First-principles data

[HLE16] orthorhombic BaBiCuSe₃ (Cmcm, No. 63) (remark: doubtful): effective mass of electrons = 0.31 m_0
[r2SCAN+D3(BJ)] orthorhombic C₂N₂S₂Se (Pnma, No. 62), at 0.5 gigapascals: effective mass of electrons = 0.75 m_0
[GLLB-SC] alpha-B, (11-20) plane strained biaxially by +1.6%: effective mass of electrons = 0.57 m_0 [measured: unstrained B (β-rhombohedral, R-3m): electron mass 4.5 m_e]
[r2SCAN+D3(BJ)] rhombohedral ZnAl₂Se₄ (R-3m, No. 166), ε_biax = +3% in the (0001) plane, all other strains zero: effective mass of electrons = 0.18 m_0
[HSEsol] trigonal NaLiZnO₂ (P3m1, No. 156), uniaxial strain ε = -2.4% along [0001]: effective mass of electrons = 0.32 m_0
[GFN1-xTB (tight binding)] 21R-SiC (R3m, No. 160), +2.25% [1-100]/[11-20] shear strain: effective mass of electrons = 0.57 m_0 [measured: unstrained SiC (α, wurtzite, P63mc): electron mass 0.6 m_e]
[DFT (PBEsol)] orthorhombic FeSi₂ (Cmce, No. 64), ε_biax = +3% in the (100) plane, all other strains zero (remark: doubtful: two programs disagree under PBEsol): effective mass of electrons = 3.49 m_0
[DFT (r2SCAN)] rhombohedral NaScPb₂O₆ (R3, No. 146): effective mass of electrons = 0.41 m_0